First-principles data

Within DFT-r2SCAN, Th2Al in I4/mcm is found to have a formation energy of the most stable exchange antisite pair of 1.83 eV.
the CuZr2Sb3(001) surface in P-4m2 was studied in the study of adsorption in HSE06 (starting from r2SCAN's structures), where its HSE06-calculated hydrogen adsorption energy ΔE_H equals -0.20 eV.
NbTiSbO6 in P21/c was studied in the study of doping limits (r2SCAN, against HSE06's band edges), where its p-type pinning energy relative to the VBM equals 1.80 eV.
Si2BAs in I-42d was studied in DFT-r2SCAN, where its net magnetic moment μ equals 0.0 Bohr magnetons per atom.
Within DFT-r2SCAN, InCd2CuS4 in I-42m is found to have a G of 21 GPa and an E-modulus of 58 GPa.
Within DFT-r2SCAN, Hf2N2S in Immm is found to have a heat of formation of -2.0 eV per atom.
Within DFT-r2SCAN, FeNiSi in Pnma is found to have a cell volume per atom of 11 A^3/atom.
Hg3TeS2 in C2 was studied in DFT-HSE06, where its calculated direct gap Eg^dir equals 1.38 eV.